[SOGGA] Pd-Al compound Pd₁₃Al₉ (P3̄m1), Sn at the Al position (Sn_Al) (site 1 of 3), site fraction 1/18: density of states N(E) averaged over approximately E_F ± 0.4 eV = 0.315 states/eV per atom
[r2SCAN-L] ordered InTe₀.₅S₀.₅ (Ima2) (remark: doubtful: the cell and its end members may not have kept one structure): InTe–InS mixing energy (I4/mcm endmembers as reference) = 24.71 meV/atom
[HSE06] Ba-Mg-Zn compound BaMg₁₁Zn (P1̄), neutral vacancy on the Mg sublattice (V_Mg) (next to 2 Ba, 9 Mg and 1 Zn), 26-atom supercell, referenced to the pure elements (remark: doubtful: it includes the strain energy of another functional's geometry): ΔE_f = 0.91 eV
[PBEsol] W₅Ti₂C₃N₄ (P3m1): formation energy from the elements = -0.61 eV per atom
[r2SCAN+D3(BJ)-ATM] yttrium nitride Y₄N₃ (R3̄m), (112̄0) surface plane, 5.2 Å thick film: theoretical electronic band gap = 0.00 eV
[SCAN] Ti6AlSnC2 (Fm-3m) (remark: doubtful: it includes the strain energy of another functional's geometry): formation energy from the elements = -0.69 eV per atom
[MACE-MPA-0 (machine-learned potential)] ordered Cd₀.₅Zn₀.₅O (Cm), neutral vacancy on the Zn sublattice (V_Zn) (site 3 of 4), 32-atom supercell, referenced to the pure elements: ΔE_f = 4.52 eV
[HSE06] ordered Ga₀.₆₂₅Al₀.₃₇₅P (Pmm2), neutral vacancy on the P sublattice (V_P) (site 2 of 5), 32-site supercell (remark: doubtful): theoretical widest gap in the density of states around E_F = 0.870 eV, net spin magnetic moment per cell = 0.500 μ_B, largest atomic spin magnetic moment = 0.072 μ_B
[r2SCAN] Ga₃In₃As₂Sb₄ (Cm): formation energy from the elements = -0.26 eV per atom
[SevenNet-0 (machine-learned potential)] calcium arsenide CaAs₂ (Pnma), (001) surface plane, 20.7 Å thick film: E_surf = 0.51 J m⁻²
[r2SCAN] ScHfIr2 (P4/mmm), (110) surface, 8.8 Å film: WF = 4.28 eV
[HSE06] TlMoOCl₄ (C2): net magnetization = 0.14 Bohr magnetons per atom
[LDA] Ag-Cu-Au-Sn compound AgCuAu₂Sn₂ (Cmme), (010) surface plane, 19.9 Å thick film: density of states N(E) averaged over approximately E_F ± 0.2 eV = 0.378 states/eV per atom
[r2SCAN] CsClF2 (R-3m), I substituting for Cl, 1 in 8: ΔE_sub = -0.97 eV
[PET-OMat-S (machine-learned potential)] PbSnSTe (Cm), (010) surface, 8.6 Å film: E_surf = 0.16 J m⁻²
[r2SCAN+rVV10] alpha-As₂Te₃: lattice parameter a = 14.64 angstrom, b-axis lattice constant = 4.020 angstrom, c lattice constant = 9.999 angstrom; vs measured: a = 14.4 Å (300 K, on the paper's own axes)